[HSEsol] Sr2HfSnO6 (space group P4/mmm), at 12 GPa: calculated smallest direct gap = 6.423 eV